2H-copper indium oxide (P6₃/mmc) was studied in LDA, where its lattice parameter a equals 3.277 Å, its unit cell dimension c equals 11.43 Å, its D_calc equals 6.574 g/cm^3, its mean nearest-neighbour distance equals 1.894 Å and its minimum interatomic distance equals 1.804 Å.
monoclinic Mg₂Zn₂HF₇ (Cm) was studied in PBE, where its mean F–neighbor distance (3 nearest neighbors) equals 2.051 Å and its mean H–neighbor distance (3 nearest neighbors) equals 1.955 Å.
Within r²SCAN, C substituting for N (site 3 of 4) in AlInN2 (Cm) (1 in 16) is found to have a computed largest eigenvalue gap in the neighborhood of the Fermi level of 1.027 eV and a computed electronic gap between occupied and empty levels of 0.000 eV. When Al0.5In0.5N (alloy, wurtzite, P63mc) is measured, the optical gap is 2.56 eV (film, sputtered on sapphire, degenerate n-type 10^20-10^21 cm-3, Burstein-Moss shifted).
The (100) surface of Au3In (Pmmn) (9.4 Å film) was studied in PET-MAD-S 1.6 (machine-learned potential), where its surface energy equals 0.74 J/m2.